Calculated properties

We ran r2SCAN+rVV10 on a free-standing (010) slab of polar orthorhombic (Pca21) ZrO2 with 6 cation layers (polarization ∥ c, clean 2 × 1 supercell (54 Å²), 1 Si in place of Zr, outermost cation layer) (remark: not checked against measurements) and found that its mean CN_eff(Si) is 4.0, its avg. bond length (Si) is 1.639 angstrom, its average Bader charge of Si is 3.21 e and its mean bond-vector change far from the dopant atoms is 0.01 angstrom.